ordered NbAs0.25P0.75 (Cm), biaxially strained by -0.8% in the (100) plane by PBE => elastic strain energy 2.378 meV/atom, direction-averaged in-plane stress σip (positive for tension) -2.784 GPa
GaSc2N3 (P-3m1), under uniaxial strain of -1.6% in the [11-20] direction by PET-MAD-S 1.6 (machine-learned potential) => elastic strain energy 3.117 meV/atom, uniaxial tensile stress (negative in compression) -5.880 GPa
GeSi13 (R3m), -3% uniaxial strain along [1-100] by PBE => elastic strain energy 9.218 meV/atom, uniaxial tensile stress (negative in compression) -4.750 GPa
In6Se5S, sheet, +2.4% biaxial strain in its plane by PET-MAD-S 1.6 (machine-learned potential) => elastic strain energy 8.320 meV/atom, mean in-plane 2D stress (positive = tensile) 1.512 N/m
SnPbNF, 2D form, +2.4% in-plane biaxial strain by PBEsol => elastic strain energy 5.871 meV/atom, mean in-plane 2D stress (positive = tensile) 1.203 N/m
Zn2Be2STe3 (Cm), biaxially strained by +3% in the (001) plane by MACE-MPA-0 (machine-learned potential) => elastic strain energy 11.85 meV/atom, direction-averaged in-plane stress σip (positive for tension) 2.611 GPa
kesterite-type SnCu2MgS4, under uniaxial strain of +0.75% in the [001] direction by CHGNet 0.3.0 (machine-learned potential) => elastic strain energy 0.052 meV/atom, uniaxial tensile stress (negative in compression) 0.106 GPa
SnMgNa2 (P6_3/mmc), under uniaxial strain of +2% in the [0001] direction by PBEsol => elastic strain energy 1.056 meV/atom, uniaxial tensile stress (negative in compression) 0.692 GPa
SnTiSr2O6 (I4/m), under uniaxial strain of +0.75% in the [001] direction by PBEsol => elastic strain energy 0.492 meV/atom, uniaxial tensile stress (negative in compression) 1.816 GPa
V5P4Br4 (Cm), +2% biaxial strain in the (001) plane by MACE-MPA-0 (machine-learned potential) => elastic strain energy 2.738 meV/atom, direction-averaged in-plane stress σip (positive for tension) 1.070 GPa
ordered W0.5Mo0.5 (Imma), under uniaxial strain of -2.4% in the [010] direction by PET-MAD-S 1.6 (machine-learned potential) => elastic strain energy 7.851 meV/atom, uniaxial tensile stress (negative in compression) -6.578 GPa
Pd2Au3Cu2Si3 (P2/m), +1.6% uniaxial strain along [010], other dimensions held by MACE-MPA-0 (machine-learned potential) => elastic strain energy 1.740 meV/atom, uniaxial tensile stress (negative in compression) 2.119 GPa